Tl2SiTe3 in P21/c (temperature: 600, bands: hse06, carriers: electrons, doping: 19) was studied in perturbation theory (r2SCAN), where its optical dielectric constant (AMSET input) equals 12.1.
CsInO2 in Pnma was studied in r²SCAN, where its K0 equals 47 GPa.
Within r2SCAN+rVV10, Au2SiTe3 in Cc is found to have a net spin moment of 0.00 Bohr magnetons per atom.
Ba4O3 in R-3m was studied in phonons alone in r2SCAN, at 300 K, where its electron MFP at 300 K (r²SCAN, incl. SOC correction if any) equals 4.3 nm and its phonon-limited electrical resistivity at 300 K equals 82.96 micro-ohm cm.
Within r²SCAN, MgZr3N4 in I4/mmm is found to have an atomic volume of 11.7 Å³/atom.
Within r2SCAN with independent particles and G0W0's gap, where absorption reaches 1 per μm, LiCa3Mg5P5S in P3m1 (gap: G0W0, wavelength: 589, thickness: 500) (remark: by direct transitions alone, 2.11 eV above the indirect gap) is found to have a photon energy at which the absorption coefficient reaches 1 μm⁻¹ of 3.73 eV.
GeV3O9 in Cc was studied in r2SCAN+U (remark: the magnetic order is undecided), where its net spin moment equals 0.08 Bohr magnetons per atom.
Sr4Ga6O12Te in I-43m was studied in r²SCAN, where its calculated energy gap equals 2.56 eV.